rev-vdW-DF2 run on one Ir atom replacing one Si atom 4.2 Å under the Si-terminated (10-12) face of TaSi2 (remark: this method missed its lab check on pure metals) finished: Ir_Si defect formation energy with chemical potentials from solid Ir and solid Si = 1.25 eV
ωB97M-V/SMD//B3LYP-D4 run on aqueous oxidation of the Si-H bond of Si(OSiH3)2(SiH3)-H (a cluster model of silicon's native oxide) by H2O2 with HF, 3 explicit H2O added, c(etchant) = 1 mol/L, etchant parts already associated, alternative path other than the lowest, one-step oxidation (remark: this method missed its lab check; probably too high, as this functional overestimates saddles with a long O-O bond) finished: activation free energy at 25 °C (largest rise from the reactants or any earlier minimum) = 153.3 kJ mol⁻¹
DFT-HSE06 run on HZO (Pc), Ti on the Hf site, M_tot = 0 μ_B at q = 0, M_tot = 1 μ_B at q = -1 finished: total mass-weighted distortion ΔQ (0/-1) = 1.95 amu^½ Å, ΔR_max between charge states 0 and -1 = 0.17 Å
DFT-HSE06 run on monoclinic arsenic selenide, Hf on the As site, 4e Wyckoff site, 3 Se neighbours, mean distance 2.42 Å (remark: spin-orbit coupling matters here, and is left out; less sure for a partly filled d or f shell; a charge may not be stable; this method missed its lab check) finished: (2−/3−) CTL below the CBM = 0.16 eV